Calculated properties

Task: estimate the HISS + transition-state theory with r2SCAN prefactors result for interstitial H in amorphous Ga2O3 (180-atom sample no. 7) (remark: a learned potential made the glass; the activation energy is too high, to judge by measurements).
Answer: log10 of the defect's diffusivity in cm²/s (at 100 °C, Fermi level at the conduction band minimum, with trapping at charge -1) -32.6, log10 of the defect's diffusivity in cm²/s (at 200 °C, Fermi level at the conduction band minimum, with trapping at charge -1) -25.9, log10 of the defect's diffusivity in cm²/s (at 300 °C, Fermi level at the conduction band minimum, with trapping at charge -1) -21.5 and log10 of the defect's diffusivity in cm²/s (at 400 °C, Fermi level at the conduction band minimum, with trapping at charge -1) -18.4

Task: estimate the r²SCAN result for Sn at the Mo(110)/β-Si3N4(0001) coincidence interface (most stable site, one solute atom per 1.05 nm², matched at 15:2 surface cells, rotated by 19.5°, Si3N4 strained by 3.6% and 1.5%) (remark: an idealized interface, with no sites tried inside the Si3N4).
Answer: shortest Sn-Mo distance from the solute 2.71 Å, shortest Sn-N distance from the solute 2.98 Å, shortest Sn-Si distance from the solute 3.29 Å, Bader charge of the Sn solute -0.02 e and Voronoi volume of the Sn solute 18.5 Å³

Q: What does RPBE ΔSCF on r2SCAN+rVV10 geometries give for a surface Ir atom (bonded to 9 Ir, and to Cl and Zr of the adsorbate; 0.1 Å above the adsorbate-free surface's top heavy atom) beside intact adsorbed ZrCl4 on uncovered (111) face of iridium (coverage 0.98 per nm²) (remark: its lab check passed, but had no case like this)?
A: The core-level Ir 4f7/2 binding energy (from the Fermi level, calibrated to one measured line) is 60.52 eV and the core-level Ir 4f7/2 binding-energy shift (relative to the substrate's own line) is -0.29 eV.

Q: What does rev-vdW-DF2 give for the loss of one H atom from adsorbed NH2NH to the Ru(10-15) surface, leaving NHNH* and H* (remark: not checked against measurements)?
A: The reaction energy (each species adsorbed separately) is -0.52 eV.

Q: What does HSE06 give for an N dangling bond (backed by three Ga) near the interface of SiO2 on the polar faces of Al0.25Ga0.75N (1.0 Å into the Al0.25Ga0.75N from interface 2, the N face, (000-1), of Al0.25Ga0.75N against SiO2, total charge +1, reaction: N-H + H on an anion → bare N + H2) (remark: one path at one site in one model; not checked against measurements)?
A: The energy of the initial state relative to the neutral dangling bond alone, H2 in the gas and a hole at the valence edge of Al0.25Ga0.75N is -5.08 eV.

Task: estimate the transition-state theory on r2SCAN+rVV10 result for the etch step *Hf + *NH2 + HCl(g) + H2O(g) → *Hf-Cl + H2O(g) + NH3(g) (HCl turning NH2 into NH3, with H2O as the proton's relay) on aminated monoclinic HfO2 (001), bearing 3.8 bridging NH2 per nm² and 3.8 bridging OH per nm² (1.06 nm² cell) (remark: not checked against measurements; a barrierless path may exist; a lower path may exist; the barrier may be largely the molecule's release from another site; the products lie above the transition state; the surface is metastable, as it has a lower form).
Answer: log10 of the rate constant of crossing the barrier in s⁻¹ (from the adsorbed state, 25 °C) 5.5, log10 of the rate constant of crossing the barrier in s⁻¹ (from the adsorbed state, 250 °C) 8.5 and log10 of the rate constant of crossing the barrier in s⁻¹ (from the adsorbed state, 600 °C) 10.0

Task: estimate the RPBE//rev-vdW-DF2 result for the reaction Ni(CO)4* → Ni(CO)3* + CO* on Al/Ni-terminated NiAl(110) precovered with 4.3 CO per nm² (0.94 nm² cell) (remark: any barrier to entering the layer is left out).
Answer: energy of the transition state relative to the gas-phase reactant 1.21 eV

Q: What does HSE06 give for self-trapped holes (a peroxide at charge +2) in amorphous In-Ga-Zn oxide (In:Ga:Zn = 1:3:2) (on atoms within a few Å of an O site at the top of the valence band, originally bonded to Zn at 1.89 Å, Zn at 1.98 Å, In at 2.04 Å) (remark: a learned potential made the glass; not checked against measurements, and a related check on crystals missed; a single hole may be bound too weakly; one site in one model)?
A: The effective correlation energy U is -0.05 eV.

Q: What does r2SCAN+rVV10 give for the reaction ZrCl4 → ZrCl3* + Cl* (dissociative adsorption) on clean TiN(100) (1.16 nm² cell)?
A: The Bader charge of the reacting Ti atom at the transition state is 1.76 e, the Bader charge of the reacting Zr atom at the transition state is 1.97 e and the Bader charge of the reacting Cl atom at the transition state is -0.73 e.

Task: estimate the RPBE//rev-vdW-DF2 result for MoO2Br2* → MoO2Br* + Br* on Mo(110) with 5.3 × 10¹⁴ Br atoms/cm² present beforehand (1.12 nm² cell) (remark: the barrier may be too high, as the path starts above the reactants' lowest state; the layer rearranges into a higher form than its reference, and a lower one may exist).
Answer: energy of the transition state relative to the gas-phase reactant -0.62 eV and energy of the transition state less that on the clean surface, both relative to the gas 2.45 eV

Task: estimate the r2SCAN+rVV10 result for polar Pca2₁ Hf0.5Zr0.5O2 with cation-site fractions of 12.5% Sc and 12.5% Nb (stress-free, one quasi-random Hf12Zr12Sc4Nb4O64 cell, single domain, axis 1 the long one and 3 along the polarization as counted from fluorite) (remark: not checked against measurements).
Answer: piezoelectric constant e33 -1.56 C/m², piezoelectric constant e31 -2.14 C/m², piezoelectric constant e32 -1.88 C/m², piezoelectric constant e15 -0.36 C/m² and piezoelectric constant e24 0.71 C/m²

Q: What does ωB97X-D3(BJ) give for the gas-phase reaction Zr(N(CH3)2)4 + cyclo[NHSiH2NHSiH2] → Zr(cyclo[NSiH2NHSiH2])(N(CH3)2)3 + HN(CH3)2 (second reactant: a molecular model of a silazane ring of two Si; surface modeled: silicon nitride)?
A: The Zr-N distance (new bond in the first product) is 2.07 Å, the Zr-N Mayer bond order (new bond in the first product) is 0.83, the Hirshfeld charge on the Zr in the first product is 0.69 e, the H-N distance (new bond in the second product) is 1.01 Å and the H-N Mayer bond order (new bond in the second product) is 0.98.

Task: estimate the B2GP-PLYP-D3(BJ)//ωB97X-D3(BJ) result for the gas-phase dissociative ionization e⁻ + InMe(OH)2 → In(OH)2 + CH3⁺ + 2 e⁻ (remark: not checked against measurements).
Answer: thermochemical threshold energy at 0 K 12.37 eV

Task: estimate the ωB97X-D3(BJ) result for gaseous SiF3(NH3)⁻ (singlet, in loosely held pieces, anion of: amminetrifluorosilicon).
Answer: shortest Si-F distance 1.680 Å and Si-N distance 3.738 Å

Task: estimate the r2SCAN with HSE06 band edges result for Ga_Al in zinc blende aluminum monophosphide (No. 216).
Answer: only stable charge 0.00 e

Task: estimate the HSE06-D3//r2SCAN+rVV10 result for Hf(OiPr)4 adsorbed on amorphous SiO2 with 4.1 Si-CH3 per nm² (coverage 0.34 per nm², intact) (remark: not checked against measurements; one small patch, and a learned potential made the glass; counts from the monomer, though the vapour can be largely dimers; at best metastable, as a reacted form is lower in r2SCAN+rVV10).
Answer: adsorption energy (negative if bound) -1.05 eV

Q: What does r2SCAN-D4/SMD//B3LYP-D4 give for the aqueous Ga–As oxidation reaction between H2O2 and the Ga(OH)2(H2O)–AsH2 molecular cluster model of GaAs (4 further explicit waters, etchant at 1 mol/L, multistep oxidation) (remark: this method missed its lab check; the metal has fewer neighbors than in many solids, so may react far more easily than its film; the metal may hold too few waters; ωB97M-V's barriers on metals are below measured ones)?
A: The Gibbs energy barrier at 25 °C (largest rise from the reactants or any minimum reached first) is 57.7 kJ/mol and the log10 of the Eyring rate per bond in s⁻¹ (25 °C, 1 mol/L of etchant) is 2.7.

Task: estimate the PW6B95-D3(BJ) on a saddle from the learned potential OrbMol-v2 result for the gas-phase oxidative addition IrCp(CO) + NH3 → IrH(NH2)Cp(CO) (remark: not checked against measurements; DFT didn't confirm this saddle; strong spin-orbit coupling is left out).
Answer: transition-state electronic energy relative to the separated reactants (triplet path) 152.2 kJ/mol

Task: estimate the LAK on r2SCAN geometries result for an O atom (bonded to 2 In and 2 Zn; 3.04 Å from the defect) at an O vacancy holding two H (charge 0; as two H on metals; the missing O was bonded to 2 In and 2 Ga; nearest metals Ga at 1.7 Å, Ga at 2.2 Å, In at 2.4 Å, In at 2.4 Å and Zn at 3.6 Å) in amorphous In-Ga-Zn oxide (In:Ga:Zn = 4:2:3) (remark: such values missed their lab check; a learned potential made the glass).
Answer: quadrupole coupling C_Q of ¹⁷O -1.66 MHz

Q: What does binary-encounter-Bethe (BEB) theory on Hartree-Fock orbitals with an ωB97M-V threshold give for gaseous GeF4(py) (name: tetrafluoro(pyridine)germanium) (remark: not checked against measurements)?
A: The peak total electron-impact ionization cross section is 16.3 Å² and the electron energy at the peak of the ionization cross section is 98 eV.

Q: What does r2SCAN + Boltzmann transport with electron-phonon scattering give for Al2 Li1 Pd1 (No. 225) (remark: this method missed its lab check)?
A: The phonon-limited resistivity at 295 K is 5.73 μΩ cm and the electron mean free path at 295 K, as ρλ over the phonon-limited resistivity is 18.8 nm.

Q: What does HSE06 give for Ti_Hf near the a-HfO2/a-SiO2 interface (0.4 Å into the amorphous HfO2 from interface 2, at a site bonded to 7 O) (remark: one site in one model; not converged with the cell's size; this method missed its lab check)?
A: The transition level above valence band of amorphous HfO2 (0/-1) is 3.20 eV, the transition level below conduction band of amorphous HfO2 (0/-1) is 2.35 eV, the transition level above valence band of amorphous SiO2 (0/-1) is 3.67 eV and the transition level below conduction band of amorphous SiO2 (0/-1) is 3.80 eV.

Task: estimate the CCSD(T)//ωB97X-D3(BJ) result for the gas-phase dissociative ionization e⁻ + Si(OH)2(OMe) → Si(OH)(OMe) + OH⁺ + 2 e⁻ (remark: not checked against measurements).
Answer: thermochemical threshold energy at 0 K 16.30 eV

Task: estimate the r²SCAN result for an O atom (neighbours Ga at 1.82 Å (which has 4 O), Zn at 1.95 Å (4 O), In at 2.12 Å (6 O); 3.06 Å from the defect) at an O vacancy holding one H (charge -1; as H on metal; the missing O was bonded to 1 In and 3 Ga; nearest metals Ga at 2.0 Å, Ga at 2.2 Å, Ga at 2.5 Å, In at 2.5 Å and In at 2.9 Å) in non-crystalline InGaZnO4 (remark: not checked against measurements; a learned potential made the glass; metals trap two of the electrons, and in HSE06 such forms are almost never as stable as charge +1; without the cell's charged background, about 0.2 eV higher per unit of positive charge; with the core hole its sign may differ).
Answer: initial-state O 1s binding-energy shift (relative to its element's mean in the defect-free film) -0.36 eV and initial-state O 1s binding-energy shift (relative to the same atom without the defect) -0.47 eV